Calculated properties

formula; system; functional; volume [Å³/atom]
B2 iron monosilicide; -1% isotropic strain within the (111) plane; MS0; 10.0